First-principles data

Ti$_{2}$CrNi$_{9}$ (space group No. 123)
functional: DFT-r2SCAN
unscreened Drude plasma energy: 2.65 eV
minimum principal-axis bare plasma energy ħω_p,min: 2.08 eV
position of the lowest plasmon resonance: 10.96 eV
solar absorptivity of the opaque material: 36 %
visible light transmittance of a 10 nm film: 10 %
spectral extent of optical hyperbolicity: 0.00 eV

YCuBi2 (space group P4/nmm)
functional: r2SCAN+rVV10
unscreened Drude plasma energy: 5.18 eV
minimum principal-axis bare plasma energy ħω_p,min: 3.03 eV
position of the lowest plasmon resonance: 14.16 eV
solar absorptivity of the opaque material: 41 %
visible light transmittance of a 10 nm film: 20 %
spectral extent of optical hyperbolicity: 0.00 eV

ZrRuZn$_{2}$ (space group No. 59)
functional: DFT-r2SCAN
unscreened Drude plasma energy: 4.07 eV
minimum principal-axis bare plasma energy ħω_p,min: 3.64 eV
position of the lowest plasmon resonance: 15.23 eV
solar absorptivity of the opaque material: 44 %
visible light transmittance of a 10 nm film: 19 %
spectral extent of optical hyperbolicity: 0.00 eV

V$_{6}$AlP (space group No. 200)
functional: DFT-r2SCAN
unscreened Drude plasma energy: 3.46 eV
position of the lowest plasmon resonance: 20.07 eV
solar absorptivity of the opaque material: 38 %
visible light transmittance of a 10 nm film: 16 %
mean imaginary dielectric constant ε₂ due to interband transitions at wavelengths of 800 to 2500 nm: 50

Mg6Pt2Ga (space group Immm)
functional: DFT-r2SCAN
unscreened Drude plasma energy: 4.27 eV
minimum principal-axis bare plasma energy ħω_p,min: 3.78 eV
position of the lowest plasmon resonance: 10.57 eV
plasmonic quality factor −ε$_{1}$/ε$_{2}$ at 633 nm: 1.1
solar absorptivity of the opaque material: 23 %
visible light transmittance of a 10 nm film: 28 %

CaAg3Sn3 (space group R-3)
functional: DFT-r2SCAN
unscreened Drude plasma energy: 2.56 eV
minimum principal-axis bare plasma energy ħω_p,min: 2.32 eV
position of the lowest plasmon resonance: 11.46 eV
plasmonic quality factor −ε$_{1}$/ε$_{2}$ at 633 nm: 0.32
solar absorptivity of the opaque material: 35 %
visible light transmittance of a 10 nm film: 18 %

Sr$_{2}$MgAg$_{6}$ (space group No. 164)
functional: DFT-r2SCAN
unscreened Drude plasma energy: 4.68 eV
position of the lowest plasmon resonance: 8.04 eV
plasmonic quality factor −ε$_{1}$/ε$_{2}$ at 633 nm: 1.8
solar absorptivity of the opaque material: 21 %
visible light transmittance of a 10 nm film: 42 %
spectral extent of optical hyperbolicity: 0.00 eV

La$_{2}$PtAg (space group No. 11)
functional: DFT-r2SCAN
unscreened Drude plasma energy: 3.92 eV
minimum principal-axis bare plasma energy ħω_p,min: 3.51 eV
position of the lowest plasmon resonance: 11.72 eV
plasmonic quality factor −ε$_{1}$/ε$_{2}$ at 633 nm: 0.42
solar absorptivity of the opaque material: 42 %
visible light transmittance of a 10 nm film: 41 %

BaCuIn (space group Pnma)
functional: DFT-r2SCAN
unscreened Drude plasma energy: 1.94 eV
minimum principal-axis bare plasma energy ħω_p,min: 1.88 eV
position of the lowest plasmon resonance: 10.25 eV
plasmonic quality factor −ε$_{1}$/ε$_{2}$ at 633 nm: 0.11
solar absorptivity of the opaque material: 42 %
visible light transmittance of a 10 nm film: 25 %

La$_{2}$PtGa$_{3}$ (space group No. 69)
functional: DFT-r2SCAN
unscreened Drude plasma energy: 3.09 eV
minimum principal-axis bare plasma energy ħω_p,min: 2.98 eV
position of the lowest plasmon resonance: 12.88 eV
plasmonic quality factor −ε$_{1}$/ε$_{2}$ at 633 nm: 0.06
solar absorptivity of the opaque material: 46 %
visible light transmittance of a 10 nm film: 38 %

NiCu$_{4}$Au$_{3}$ (space group No. 139)
functional: DFT-r2SCAN
unscreened Drude plasma energy: 6.47 eV
minimum principal-axis bare plasma energy ħω_p,min: 6.30 eV
plasmonic quality factor −ε$_{1}$/ε$_{2}$ at 633 nm: 0.88
solar absorptivity of the opaque material: 29 %
visible light transmittance of a 10 nm film: 30 %
spectral extent of optical hyperbolicity: 0.00 eV

Hf$_{6}$RuGa$_{2}$ (space group No. 189)
functional: DFT-r2SCAN
unscreened Drude plasma energy: 3.68 eV
minimum principal-axis bare plasma energy ħω_p,min: 2.60 eV
position of the lowest plasmon resonance: 18.28 eV
solar absorptivity of the opaque material: 44 %
visible light transmittance of a 10 nm film: 27 %
spectral extent of optical hyperbolicity: 0.00 eV